Simulation summary

Within DFT-r2SCAN, SiSe₂ (space group #122) is found to have a total magnetic moment per atom of 0.00 μB/atom.
Within DFT-r2SCAN, Ba₃UO₆ (space group #148) is found to have an atomic volume of 20.2 Å3/atom.
NaTaN₂ (space group #166) was studied in Slack's formula on r²SCAN's elastic constants, where its κ_lat at 300 K from Slack's equation equals 41.3 W/(m·K).
LiAsP₂O₇ (space group #1) was studied in DD-r²SCANH with spin-orbit coupling, where its lowest direct band-to-band transition energy minus band gap in DD-r2SCANH equals 0.02 eV.
Se₆Br₂ (space group #5) was studied in r²SCAN+rVV10, where its ρ_calc equals 4.62 g/cc and its formation energy with respect to competing phases equals 31 meV per atom.
MgAu₂Sn₂ (space group #115) was studied in DFT-r2SCAN, where its atomic volume equals 25.5 Å3/atom.
Within DFT-r2SCAN, WRe₂Se₄ (space group #2) is found to have an atomic volume of 21.6 Å3/atom.
Within DFT-r2SCAN, BaHgPF (space group #129) is found to have a total magnetic moment per atom of 0.00 μB/atom.